Computed values

Within HSE06 on r2SCAN geometries, an O atom (bonded to 2 In and 1 Zn at 1.94 to 2.08 Å) in amorphous In-Ga-Zn oxide (In:Ga:Zn = 4:1:1) (defect-free, quenched sample 2) (remark: such values missed their lab check; a learned potential made the glass) is found to have a C_Q (e²qQ/h) of ¹⁷O of 5.19 MHz.
Within r2SCAN on HSE06 geometries, a hydrogen interstitial defect adjacent to hafnium at the silicon position in quartz (SiO<sub>2</sub>) in P3<sub>2</sub>21 (spin-1/2 center with charge 0 and roughly C1 symmetry) (remark: this charge is never the stable one) is found to have a combined contribution of all hydrogen atoms to the net spin magnetisation of 0.79 electrons, a combined contribution of all hafnium atoms to the net spin magnetisation of 0.01 electrons, a combined contribution of all oxygen atoms to the net spin magnetisation of 0.19 electrons and a combined contribution of all silicon atoms to the net spin magnetisation of 0.00 electrons.
Ni(111) with adsorbed CO was studied in r2SCAN+rVV10//rev-vdW-DF2 (remark: the same calculation in rev-vdW-DF2 missed its lab check on binding energies), where its adsorption Gibbs free energy ΔG<sub>ads</sub>(T, p) at T = 200 °C and p = 10 Pa, harmonic approximation equals -0.86 eV, its adsorption Gibbs free energy ΔG<sub>ads</sub>(T, p) at T = 300 °C and p = 10 Pa, harmonic approximation equals -0.62 eV and its adsorption Gibbs free energy ΔG<sub>ads</sub>(T, p) at T = 400 °C and p = 10 Pa, harmonic approximation equals -0.39 eV.
(111) cleavage through a layer of substitutional Zr on Cu sites in Cu in Fm-3m (zirconium sheet concentration 4.52/nm², equivalent to 1 in every 4 primitive planar cells, neutral supercell, split at an interlayer distance of 2.06 Å) was studied in r2SCAN meta-GGA, where its traction at a rigid opening displacement of 0.25 Å equals 16.0 GPa, its traction at a rigid opening displacement of 0.45 Å equals 19.6 GPa, its traction at a rigid opening displacement of 0.51 Å equals 19.7 GPa, its traction at a rigid opening displacement of 0.65 Å equals 19.0 GPa, its traction at a rigid opening displacement of 0.9 Å equals 16.2 GPa and its traction at a rigid opening displacement of 1.4 Å equals 9.87 GPa.